Simulation summary

| Crystal | Functional | Remark | log10 k_fwd (s⁻¹) at 200 °C | log10 k_fwd (s⁻¹) at 300 °C | log10 k_fwd (s⁻¹) at 400 °C | log10 of the reverse rate constant in s⁻¹ at 300 °C, per site at unit coverages |
|---|---|---|---|---|---|---|
| the reaction CH3CHCHC* → CH3CCHC* + H* on Al-terminated Ni2Al3(10-11) | harmonic transition-state theory on rev-vdW-DF2 | this method missed its lab check on barriers | 3.9 | 5.3 | 6.4 | 4.1 |